{"formula": "intermediate in the aqueous cleavage of the Si-O bond of Si(OSiH3)2(OH)-OH (a cluster model of SiO2) by OH⁻", "case": "3 further explicit waters, etchant at 1 mol/L, associative path; at this point: adduct", "xc": "B3LYP-D4/C-PCM", "Si–O_LG distance (LG: leaving group) [Å]": 1.772}